Computed values

DFT (PBEsol) predicts that CoPdNi (P3m1) has a formation energy of 0.08 eV/atom.
DFT (PBEsol) predicts that CoCu3 (Pm-3m) has a formation energy of 0.18 eV/atom.
DFT (PBEsol) predicts that Be2Zn4TeS2Se3 (Cm) has a formation energy of -0.65 eV/atom.
MACE-MPA-0 (machine-learned potential) predicts that EuLu3Hg2Cd2 (P-4m2) has a formation energy of -0.38 eV/atom.
DFT (PBE) predicts that TaWO4 (Cmmm) has a formation energy of -2.19 eV/atom.
SevenNet-l3i5 (machine-learned potential) gives TiMo2Co2Si3 (Cmcm) a formation energy of -0.60 eV/atom.
DFT (PBE) gives ordered PbTe0.75S0.25 (Pm-3m) a formation energy of -0.39 eV/atom.
DFT (LDA) predicts that ordered Mg0.5Zn0.5Se (P63mc) (remark: doubtful: it includes the strain energy of another functional's geometry) has a formation energy of -0.91 eV/atom.
SCAN gives spinel CdFe2O4 (Fd-3m) (remark: doubtful: it includes the strain energy of another functional's geometry) a formation energy of -1.53 eV/atom. As measured, CdFe2O4 (Fd-3m) has a formation enthalpy of -1069.8 kJ/mol.
DFT (LDA) gives Sn3GeS4Se4 (P3m1) (remark: doubtful: it includes the strain energy of another functional's geometry) a formation energy of -0.35 eV/atom.
SevenNet-0 (machine-learned potential) predicts that BaGa4Sn (P3m1) has a formation energy of -0.31 eV/atom.
DFT (LDA) gives ordered ZnS0.75Se0.25 (Amm2) a formation energy of -0.87 eV/atom.
r²SCAN+rVV10+SOC predicts that Zr10CuAuSn6 (P-31m) has a formation energy of -0.67 eV/atom.
PET-OMAD-S (machine-learned potential) gives a sheet of MoReS2Se2 (Cm) (1 layer) (remark: doubtful: it includes the strain energy of another functional's geometry) a formation energy of -0.56 eV/atom.
r²SCAN+rVV10 predicts that PbSO3 (P21/m) (remark: doubtful: it includes the strain energy of another functional's geometry) has a formation energy of -1.51 eV/atom. Experimentally, PbSO3 (phase not stated) has a formation enthalpy of -669.9 kJ/mol (298 K).
optB86b-vdW gives NbSTe (R3m) (remark: doubtful: it includes the strain energy of another functional's geometry) a formation energy of -0.81 eV/atom.